DFT results

We ran PET-OMat-S (machine-learned potential) on the (110) surface of rock-salt TiN in Fm-3m (10.5 Å film) and found that its surface energy is 2.67 J/m2.
As measured, TiC (Fm-3m) has a mean surface energy of 1.19 J/m² (face). We ran MEAM (force field) on a (110) slab of rock-salt TiC (film thickness 4.6 Å) and found that its surface energy is 3.76 J/m2.
We ran GGA-PBE on the (110) surface of NaC in I41/acd (9.5 Å film) (remark: doubtful: it includes the strain energy of another functional's geometry) and found that its surface energy is 0.43 J/m2.
We ran DFT-LDA on a (110) slab of tetragonal vanadium tantalum carbide VTaC2 in P4/mmm (film thickness 8.6 Å) (remark: doubtful: it includes the strain energy of another functional's geometry) and found that its surface energy is 1.78 J/m2.